First-principles data

## methylated amorphous SiO2 as a model for SiOCH, with 2.8 Si–CH3 nm⁻² and 1.4 OH nm⁻², reaction O-H* + TaCl5 → O-TaCl4* + HCl, in-plane cell area 1.45 nm², pressure of the gas 10 Pa
transition-state theory on HSE06-D3(BJ)//r²SCAN+rVV10 results
remark: r2SCAN+rVV10 missed its lab check on sticking probabilities; one patch of a glass that a learned potential made; the slab may have a lower form
common logarithm of the net per-site reaction rate in s⁻¹ at 150 °C, competition from other reactions ignored: 4.0
common logarithm of the net per-site reaction rate in s⁻¹ at 250 °C, competition from other reactions ignored: 3.5
common logarithm of the net per-site reaction rate in s⁻¹ at 350 °C, competition from other reactions ignored: 2.9
common logarithm of the net per-site reaction rate in s⁻¹ at 450 °C, competition from other reactions ignored: 2.4

## amorphous Si3N4 with 4.3 NH2 and 4.3 NH per nm², reaction N-H* + Hf(NMe2)4 → N-Hf(NMe2)3* + HNMe2 (Hf(NMe2)4 = tetrakis(dimethylamido)hafnium) at a full inhibitor layer of acetylacetone (enol) (bound by Hacac + NH2* → C5H7O2* + NH3; 3.4 per nm²), less one molecule per cell,, 1.16 nm² cell, gas at 10 Pa
transition-state theory on HSE06-D3(BJ)//r²SCAN+rVV10 results
remark: not checked against measurements; its edge-sharing tetrahedra may be unusually reactive; one patch of a glass that a learned potential made; the slab has a lower form; with estimated vibrations
common logarithm of the net per-site reaction rate in s⁻¹ at 150 °C, competition from other reactions ignored: -23.1
common logarithm of the net per-site reaction rate in s⁻¹ at 250 °C, competition from other reactions ignored: -20.0
common logarithm of the net per-site reaction rate in s⁻¹ at 350 °C, competition from other reactions ignored: -17.8